Simulation summary

CaInCuS3 (Cmcm) was studied in PBEsol, where its V/N equals 19.1 A^3/atom. Cu4STe5Zr2 (Cm, monoclinic) was studied in PBEsol, where its V/N equals 23.2 A^3/atom. GeSi10Sn (P3m1, trigonal) was studied in PBEsol, where its bulk modulus equals 84 GPa. Within PET-OMat-S (machine-learned potential), Mg2Ir2Ga3 (C2/m) is found to have a bulk modulus of 89 GPa. F2H3NOPbS (P-1, triclinic) (at a pressure of 0.5 GPa) was studied in r2SCAN+rVV10+SOC (remark: doubtful), where its hole eff. mass (directional harmonic avg.) equals 3.954 m_e. Within r2SCAN, Cu2GeTe3 (Cm) (Cm order) is found to have a near-Fermi-level density of states (DOS, window half-width ≈ 0.4 eV) of 0.393 states/eV per atom and an energy relative to the ordered Imm2 structure of 47.15 meV atom⁻¹. Within PBEsol, KYNiCl6 (P312) is found to have a volumetric mass density of 2.652 g/cm3, a mean nearest-neighbour (NN) spacing of 2.493 Å, a unit-cell parameter a of 6.465 Å, a length of lattice vector c of 6.908 Å and a ⟨d_NN⟩ (Ni site, 6-fold coordination) of 2.385 Å. Within r2SCAN, epsilon-Fe3Ge (udud magnetic order) (remark: doubtful) is found to have an energy relative to the FM-initialized state of 220.5 meV per Fe atom. HgMg2Te5Zn2 (I-4m2, tetragonal) was studied in HSE06, where its theoretical minimum direct band gap equals 1.901 eV. Ir3Mg2Ta (P4/mmm, tetragonal) (at a pressure of 5 GPa) was studied in PBEsol, where its theoretical energy gap equals 0.00 eV. PtRu9 (P-6m2, hexagonal) was studied in GFN1-xTB (tight binding), where its Hill shear modulus equals 75.06 GPa, its isotropic Young's modulus in the Voigt–Reuss–Hill (VRH) scheme equals 198.8 GPa, its elastic modulus C11 equals 383.5 GPa, its elastic modulus C12 equals 114.6 GPa, its elastic modulus C13 equals 106.0 GPa and its elastic modulus C33 equals 290.0 GPa. Within r2SCAN+D3(BJ), Po3Bi2 (R-3m) is found to have a theoretical energy gap of 0.00 eV. Within PBEsol+U, O3PbZn2 (Immm, orthorhombic) (at a pressure of 2.5 GPa) is found to have a m_e* of 0.92 m_e. ordered Sn0.1875Ge0.75Si0.0625 (R3m, rhombohedral) (-1.6% isotropic strain within the (0001) plane) was studied in PBEsol, where its average in-plane stress (σ_xx + σ_yy)/2 (tensile > 0) equals -2.342 GPa. Within AM05, AlCsSe2 (C2/c, monoclinic) is found to have a V/N of 35.4 A^3/atom. Within PBEsol, Ga6MoNb (P4/mmm, tetragonal) is found to have a total magnetic moment per atom of 0.06 μ_B/atom. Lu2Ni4InSi3 (P-4m2) was studied in SevenNet-l3i5 (machine-learned potential) (remark: without LO-TO splitting), where its highest phonon wavenumber at q = 0 (without LO–TO splitting) equals 398 1/cm. IrWO4 (I41md) (+0.8% uniaxial strain along [100]) was studied in r2SCAN, where its near-Fermi-level density of states (DOS, window half-width ≈ 0.4 eV) equals 0.475 states/eV per atom, its strain energy equals 0.592 meV atom⁻¹ and its tension-positive uniaxial stress equals 2.520 GPa. Within r2SCAN, chromium nitride (P63mc, hexagonal) is found to have a near-Fermi-level density of states (DOS, window half-width ≈ 0.4 eV) of 0.599 states/eV per atom and a relative energy vs. the P63/mmc polymorph of -13.10 meV atom⁻¹. Within MACE-MPA-0 (machine-learned potential), Ba2O5Pd3 (Cmmm, orthorhombic) (at a pressure of 5 GPa) is found to have a V/N of 15.8 A^3/atom. TeTi3 (Pm-3n, cubic) was studied in PET-MAD-S 1.6 (machine-learned potential), where its Hill shear modulus equals 55.07 GPa, its isotropic Young's modulus in the Voigt–Reuss–Hill (VRH) scheme equals 143.2 GPa, its elastic modulus C11 equals 220.0 GPa, its elastic modulus C12 equals 68.68 GPa, its elastic modulus C44 equals 44.43 GPa and its VRH Poisson's ratio equals 0.300. IrNaS2 (P-3m1, trigonal) was studied in LDA, where its elastic modulus C13 equals 44.69 GPa, its elastic modulus C33 equals 102.0 GPa, its elastic modulus C44 equals 29.95 GPa, its VRH Poisson's ratio equals 0.280, its polycrystalline longitudinal sound velocity equals 4.576 km/s and its transverse elastic wave velocity in the polycrystal equals 2.531 km/s. Bi2PbSn (Fm-3m, cubic) was studied in LDA, where its near-Fermi-level density of states (DOS, window half-width ≈ 0.2 eV) equals 0.659 states/eV per atom and its ⟨v_F⟩ equals 10.32 10⁵ m/s. BiCu2O2Se2Y (Cmm2, orthorhombic) (at a pressure of 15 GPa) was studied in SCAN0, where its theoretical energy gap equals 3.13 eV. Br6K2Pb (I4/m, tetragonal) was studied in HSEsol, where its m_e* equals 0.48 m_e. magnesium aluminate (R3m, rhombohedral) (under uniaxial strain of -3.6% in the [11-20] direction) was studied in r2SCAN (remark: doubtful), where its hole eff. mass (directional harmonic avg.) equals 1.806 m_e. Within vdW-DF2, CuPt5 (P-62m, hexagonal) (remark: doubtful: it includes the strain energy of another functional's geometry) is found to have a formation energy per atom of 0.15 eV/atom. Bi2ITe (R-3m, rhombohedral) was studied in SevenNet-l3i5+D3(BJ) (machine-learned potential), where its formation energy per atom equals -0.36 eV/atom. Within HSE06, LuNaTe2 (R-3m, rhombohedral) is found to have a theoretical minimum direct band gap of 3.251 eV. Ge2HfNi (Pmn21, orthorhombic) (+3% isotropic strain within the (100) plane) was studied in PET-OMAD-S (machine-learned potential), where its strain energy equals 13.49 meV atom⁻¹ and its average in-plane stress (σ_xx + σ_yy)/2 (tensile > 0) equals 4.158 GPa. Within r2SCAN, CoCr2NiRh2 (Pm, monoclinic) is found to have a theoretical energy gap of 0.00 eV. Within r2SCAN, Pb5Se4Te4Zn3 (Cm, monoclinic) is found to have a m_e* of 0.48 m_e.